| Formula | Symmetry | System | observed | Method | Result |
|---|---|---|---|---|---|
| Ca4Nb2O9 | P-3c1 | - | Ca4Nb2O9 (phase not stated): static permittivity = 28 (ceramic, microwave frequency) | r²SCAN | low-frequency dielectric constant 13.7 |
| tetragonal CeMo2Si2C | P4/mmm | (001)-oriented surface | - | r²SCAN | surface energy σ 1.71 J m-2 |
| tetragonal magnesium cadmium zinc selenide Mg2CdZnSe4 | I-42m | - | - | r²SCAN | density 4.34 g/cc; energy relative to the most stable decomposition products 10 meV per atom; E_coh 3.14 eV/atom |
| monoclinic magnesium mercury telluride Mg2HgTe3 | Cc | - | - | HSE | κL along a at 300 K (HSE06, BTE) 1.82 W m⁻¹ K⁻¹; lattice thermal conductivity along the b axis at 300 K from the Boltzmann transport equation with HSE06 1.55 W m⁻¹ K⁻¹; HSE06 κph(300 K) along the crystallographic c axis from the Peierls–Boltzmann equation 1.89 W m⁻¹ K⁻¹; Λ at κ_cum/κL = 0.5 (HSE06 phonon BTE, 300 K) 146.5 nm; κL,avg (300 K, isotopically pure, BTE, HSE06) 1.75 W m⁻¹ K⁻¹; HSE06-BTE ratio of four-phonon to total scattering for heat-conducting modes at T = 300 K 21.1 % |
| tetragonal NbFe4Al8 intermetallic | I4/mmm | - | - | r²SCAN | density 4.93 g/cc; energy relative to the most stable decomposition products 23 meV per atom; E_coh 4.44 eV/atom; electronic density of states at the Fermi level N(EF) 0.44 per eV per atom |
| tetragonal thallium cadmium selenide Tl2Cd5Se8 | I-4m2 | (100)-oriented surface | - | r2SCAN+rVV10 | surface energy σ 0.42 J m-2 |
| tetragonal Zr5Au3 intermetallic | P4/mmm | (110)-oriented surface | - | r²SCAN | E_vac − EF 3.76 eV |
| hexagonal Hf6NiGa2 intermetallic | P-62m | - | - | r²SCAN | V/N 19.2 Å³ per atom |